First-principles data

crystal; system; theory; remark; result
clean (0001) surface of ruthenium; "reaction Ru(EtCp)(NC4H4) → C11H12NRu* + H* (by C-H scission; Ru(EtCp)(NC4H4) = (ethylcyclopentadienyl)(pyrrolyl)ruthenium) at a full inhibitor layer of aniline (bound by aniline → C6H6N* + ½ H2; 1.9 per nm²), in-plane cell area 1.57 nm²"; optB88-vdW//r2SCAN+rVV10; "not checked against measurements; a spectator ligand has slipped on or left its metal; no path to this product was searched; the inhibitors move aside, over an unknown barrier"; reaction energy from the separated reactants to the adsorbed products -1.52 eV
TiN(111):NH (one NH in each N site of the next layer to grow); reaction N-H* + MoO2Cl2 → N-MoO2Cl* + HCl, in-plane cell area 0.93 nm²; r2SCAN+rVV10; not checked against measurements; "reaction energy from the separated reactants to the adsorbed products -1.23 eV; energy of the separated products relative to the separated reactants -0.97 eV; product desorption energy 0.25 eV"
reaction O2* → 2 O* on Al-terminated RuAl(100) precovered with 16.7 O per nm²; slab cell with a surface area of 1.07 nm²; rev-vdW-DF2; "not checked against measurements; the surface itself rearranges; the layer rearranges into a lower form than its reference; it may split as it lands; the layer has a lower arrangement that the search missed"; reaction energy with each species adsorbed separately -8.00 eV
methyl-functionalized amorphous SiO2 (model of SiOCH) with 2.8 Si-CH3/nm² and 1.4 OH/nm²; reaction AlH3(NMe3) → AlH3* + NMe3 (AlH3(NMe3) = trihydrido(trimethylamine)aluminium), in-plane cell area 1.45 nm²; optB88-vdW//r2SCAN+rVV10; "not checked against measurements; one patch of a glass that a learned potential made; the slab may have a lower form"; "reaction energy from the separated reactants to the adsorbed products -0.27 eV; energy of the separated products relative to the separated reactants 0.34 eV; product desorption energy 0.61 eV"
reaction Ru(acac)2(CO)* → Ru(acac)(CO)* + acac* on Ru/Si-terminated CsCl-type RuSi(110); acac: acetylacetonate; optB88-vdW//rev-vdW-DF2; this method puts whole depositions too far uphill; reaction energy with each species adsorbed separately -0.29 eV
SiHF2* → SiHF* + F* on the Si-terminated tetragonal MoSi2(112) surface; -; rev-vdW-DF2; not checked against measurements; reaction energy with each species adsorbed separately -0.19 eV
the reaction CH2CNHCH2* → CH2CNHCH* + H* on Co/Si-terminated CoSi(100); -; optB88-vdW//rev-vdW-DF2; not checked against measurements; reaction energy with each species adsorbed separately 0.10 eV
hydroxylated alpha-Al2O3 (0001) surface with 15.3 bridging OH groups per square nanometre; "reaction O-H* + O-ZrCl3* → (O)2ZrCl2* + HCl (later ligand exchange; following O-H* + ZrCl4 → O-ZrCl3* + HCl; the grafted Zr is bonded to one O and two OH of the surface), in-plane supercell area 1.37 nm²"; ωB97M-V//r2SCAN+rVV10; not checked against measurements; best-site reaction energy, products separated 1.74 eV
CH3CHNC(CH3)NC(CH2)CH3(ads) → CH3C(CH2)NC(CH3)NCCH3(ads) + H(ads) on Ni-terminated δ-Ni2Si(100) (axes b < a < c); -; optB88-vdW//rev-vdW-DF2; not checked against measurements; reaction energy with each species adsorbed separately 0.66 eV
the reaction AlH2(CH3)* → AlH2* + CH3* on Al-terminated θ-CuAl2(001); -; r2SCAN+rVV10//rev-vdW-DF2; this method puts whole depositions too far uphill; reaction energy with each species adsorbed separately 0.29 eV
surface reaction AlHI_ads → AlH_ads + I_ads on NiAl(110), Al/Ni termination; -; RPBE//rev-vdW-DF2; this method puts whole depositions too far uphill; reaction energy with each species adsorbed separately 0.29 eV
surface reaction CH2OH_ads → HCHO_ads + H_ads on IrAl(110), Al/Ir termination; -; RPBE//rev-vdW-DF2; not checked against measurements; reaction energy with each species adsorbed separately -0.20 eV
bond cleavage in SiH3Cl* yielding SiH3* and Cl* on the Ni/Si-terminated (111) facet of NiSi decorated with Si adatoms at 2.6 nm⁻²; slab cell with a surface area of 1.16 nm²; optB88-vdW//rev-vdW-DF2; not checked against measurements; reaction energy with each species adsorbed separately -0.74 eV
a-HfO2 slab with 6.7 surface OH per nm²; "reaction O-H* + Hf(MeCp)2Me(OMe) → O-Hf(MeCp)2Me* + MeOH (Hf(MeCp)2Me(OMe) = methoxo(methyl)bis(methylcyclopentadienyl)hafnium) at a full inhibitor layer of (dimethylamino)trimethylsilane (bound by SiMe3(NMe2) + H* → SiC3H9* + C2H7N; 2.5 per nm²), in-plane cell area 1.19 nm²"; optB88-vdW//r2SCAN+rVV10; "not checked against measurements; a surface atom is drawn up, over an unknown barrier; one patch of a glass that a learned potential made"; "reaction energy from the separated reactants to the adsorbed products 0.97 eV; energy of the separated products relative to the separated reactants 0.92 eV"
amorphous Si3N4 with 4.3 NH2 and 4.3 NH per nm²; "reaction N-H* + Hf(NMe2)4 → N-Hf(NMe2)3* + HNMe2 (Hf(NMe2)4 = tetrakis(dimethylamido)hafnium) at a full inhibitor layer of butanoic acid (bound by nPrCOOH + NH2* → C4H7O2* + NH3; 4.3 per nm²), less one molecule per cell,, 1.16 nm² cell"; ωB97M-V//r2SCAN+rVV10; "not checked against measurements; its edge-sharing tetrahedra may be unusually reactive; one patch of a glass that a learned potential made; the separated products may be too high; the slab has a lower form"; energy of the separated products relative to the separated reactants 0.85 eV
reaction step from WBr5* and SiH3* to WBr4* and SiH3Br* on the W(110) facet; -; r2SCAN+rVV10//rev-vdW-DF2; this method puts whole depositions too far uphill; reaction energy with each species adsorbed separately -0.14 eV
the reaction Pt(CH2)* → Pt* + CH2* on Si-terminated PtSi(011) (axes b < a < c); -; rev-vdW-DF2; this method puts whole depositions too far uphill; reaction energy with each species adsorbed separately 0.29 eV
surface reaction CH3CH2CH2_ads → CH3CHCH2_ads + H_ads on Al3Sc(111), Al/Sc termination; -; optB88-vdW//rev-vdW-DF2; not checked against measurements; reaction energy with each species adsorbed separately 0.05 eV
the reaction AlCl2* → AlCl* + Cl* on Cu(111); -; optB88-vdW//rev-vdW-DF2; this method puts whole depositions too far uphill; reaction energy with each species adsorbed separately 0.25 eV
the reaction MoO(NH2)(OH)* → MoO(NH2)* + OH* on Mo/N-terminated β-Mo2N(001); -; r2SCAN+rVV10//rev-vdW-DF2; this method puts whole depositions too far uphill; reaction energy with each species adsorbed separately 0.11 eV
Ag(111) whose terrace holds 0.9 Br atoms per nm²; etch step *AgBr + *Br → AgBr2(g) (the Ag is an adatom, and takes Br from the terrace), 1.15 nm² slab cell; r2SCAN+rVV10; "not checked against measurements; the open-shell product is less sure"; "net reaction energy after product desorption 3.82 eV; desorption energy (E_des) of the gas-phase product 3.84 eV; desorption energy of the gas-phase product from its most stable adsorbed configuration found 3.93 eV"
borophosphosilicate glass with three B and two P to 14 Si (modelled as Si28B6P4O75); reaction P=O + H2O → P(OH)-OH of one molecule with one P=O bond, at one 1.46 Å bond picked for a low transition state, with the attacked P bonded to 4 O, and the double bond's O to 1 P; r2SCAN on r2SCAN+rVV10 geometries; "the same calculation in r2SCAN+rVV10 missed its lab check on reaction energies; the glass is a bond-switching model; other bonds change too"; ΔEr with respect to the isolated gas molecule and the empty glass host (exothermic if < 0) 0.13 eV
Mo(110), with half a layer of O in threefold hollows (2×1); reaction SiMe3(NMe2) → SiMe3* + NMe2* (SiMe3(NMe2) = (dimethylamino)trimethylsilane), 1.12 nm² cell; optB88-vdW//r2SCAN+rVV10; not checked against measurements; reaction energy from the separated reactants to the adsorbed products -1.60 eV
otherwise clean germanium (001)-(2×1) surface; "reaction GeH2* → Ge* + H2(g) (elimination from an adsorbed fragment; the group's H leaves with one of its own H atoms) bridging neighbouring atoms of two dimers in one row (Ge and Ge), in-plane supercell area 2.56 nm²"; HSE06-D3(BJ)//r2SCAN+rVV10; "not checked against measurements; other bonds change too; the surface rearranged as it relaxed"; "reaction energy including product desorption 0.49 eV; ΔE_rxn (adsorbed products, before desorption) 1.09 eV"